Computed values

## glassy Si–N–O (36.4 at.% Si, 18.2 at.% N and 45.5 at.% O), Ga(Si) defect, arithmetic mean over sites
DFT-HSE06 results
remark: this method missed its lab check in oxides; a learned potential made the glass; HSE06 spreads holes too much in silica; only 3 of 6 sites gave a value
vertical transition level (-2 → -1) relative to the valence band maximum: 3.41 eV
vertical charge transition level below the CBM, charge -2 to -1: 2.21 eV